| Compound | Space group | Functional | Result |
|---|---|---|---|
| La₂Pt₄In₃Sn | P4̄m2, No. 115 | r²SCAN | bulk resistivity times mean free path along the axis where the product is largest 34.5 ×10⁻¹⁶ Ω m² |
| Ba₂TaAs₃ | Cmcm, No. 63 | r²SCAN+rVV10 | bulk resistivity times mean free path along the axis where the product is largest 104 ×10⁻¹⁶ Ω m² |
| Ba₄Au₃Sn | Pmm2, No. 25 | r²SCAN | bulk resistivity times mean free path along the axis where the product is largest 83.7 ×10⁻¹⁶ Ω m² |
| ScTi3Sn2N2 | P3m1 | r²SCAN | bulk resistivity times mean free path along the axis where the product is largest 55.9 ×10⁻¹⁶ Ω m² |
| Ac2C2I | C2/c | r²SCAN+rVV10 | bulk resistivity times mean free path along the axis where the product is largest 351 ×10⁻¹⁶ Ω m² |
| Ca₂IrZn₃Ge₄ | P4̄m2, No. 115 | r²SCAN | bulk resistivity times mean free path along the axis where the product is largest 25.2 ×10⁻¹⁶ Ω m² |
| BaPdPtSn₂ | I4̄m2, No. 119 | r²SCAN | bulk resistivity times mean free path along the axis where the product is largest 21.8 ×10⁻¹⁶ Ω m² |
| Ag₈In₂Sn | C2/m, No. 12 | r²SCAN | bulk resistivity times mean free path along the axis where the product is largest 13.0 ×10⁻¹⁶ Ω m² |
| YZn₂Al₃ | C2/m, No. 12 | r²SCAN | bulk resistivity times mean free path along the axis where the product is largest 25.6 ×10⁻¹⁶ Ω m² |
| Ti₂CrPd | P4/mmm, No. 123 | r²SCAN | bulk resistivity times mean free path along the axis where the product is largest 19.9 ×10⁻¹⁶ Ω m²; current spin polarization -13 % |
| YRh₄Ga₂Al | R3̄m, No. 166 | r²SCAN | bulk resistivity times mean free path along the axis where the product is largest 44.5 ×10⁻¹⁶ Ω m² |
| Cr₂AlB₂ | P4/mbm, No. 127 | r²SCAN | bulk resistivity times mean free path along the axis where the product is largest 32.2 ×10⁻¹⁶ Ω m² |